(100)-oriented ordered Mg0.6Zn0.4O surface (C2/m, #12), 8.7 Å slab by rigid-ion Morse (force field) -> E_surf 2.78 J/m^2
(110)-oriented BiTl2K surface (Fm-3m, #225), 8.6 Å slab by PBE+D3 (remark: doubtful: it includes the strain energy of another functional's geometry) -> E_surf 0.40 J/m^2
(11-20)-oriented Al2In3P3As2 surface (R3m, #160), 4.1 Å slab by MACE-MPA-0 (machine-learned potential) -> E_surf 0.48 J/m^2
(11-20)-oriented Zr2CSn MAX phase surface, 8.4 Å slab by PET-MAD-S 1.6 (machine-learned potential) -> E_surf 2.08 J/m^2
(001)-oriented WTi2Si6 surface (C222, #21), 19.4 Å slab by DFT-PBEsol -> E_surf 2.21 J/m^2
(10-10)-oriented wurtzite AlP surface, 6.7 Å slab by DFT-PBEsol (remark: doubtful: it includes the strain energy of another functional's geometry) -> E_surf 0.86 J/m^2
(010)-oriented orthorhombic NiTiSi surface (Pnma, #62), 3.6 Å slab by DFT-PBEsol -> E_surf 2.53 J/m^2
(110)-oriented ordered Ta0.25Nb0.75 surface (Fm-3m, #225), 7.0 Å slab by PET-MAD-S 1.6 (machine-learned potential) -> E_surf 2.28 J/m^2
(11-20)-oriented SnCdP2 surface (R3m, #160), 6.3 Å slab by PBEsol+D3(BJ) (remark: doubtful: it includes the strain energy of another functional's geometry) -> E_surf 0.83 J/m^2
(110)-oriented RhSb3 surface (Im-3, #204), 9.8 Å slab by DFT (LDA) -> E_surf 1.20 J/m^2
(110)-oriented CsBrF surface (I4/mmm, #139), 12.1 Å slab by DFT-PBEsol -> E_surf 0.08 J/m^2
(110)-oriented InPd surface (Pm-3m, #221), 13.8 Å slab by optB86b-vdW (remark: doubtful: it includes the strain energy of another functional's geometry) -> E_surf 0.98 J/m^2
(0001)-oriented hcp Pb surface, 17.5 Å slab by PET-MAD-S 1.6 (machine-learned potential) -> E_surf 0.31 J/m^2 [lab value: Pb (fcc, Fm-3m): mean surface energy = 0.56 J/m²]
NiCo2Si6 (Immm), (100) surface, 7.5 Å film by PET-MAD-S 1.6 (machine-learned potential) -> E_surf 1.75 J/m^2
fluorite-type Al2Cu (Fm-3m), (110) surface, 10.1 Å film by rSCAN (remark: doubtful: it includes the strain energy of another functional's geometry) -> E_surf 1.39 J/m^2
(010)-oriented CdNiPt2 surface (C2/m, #12), 5.5 Å slab by PET-OMat-S (machine-learned potential) -> E_surf 1.50 J/m^2